Computed values

When SnGe$_4$Pb$_7$ (space group P3m1) is calculated with r2SCAN, the average volume per atom is 29 Å3/atom.

We ran SCAN on ordered Zr$_{0.5}$Ti$_{0.5}$Ni$_2$Si$_2$ (space group Cmmm) and found that its formation energy from the elements is -0.8 eV/atom.

We ran r2SCAN on Y$_2$NiP (space group Amm2) and found that its average volume per atom is 20 Å3/atom.

We ran r2SCAN on TaAlSi (space group Fdd2) and found that its average volume per atom is 15 Å3/atom.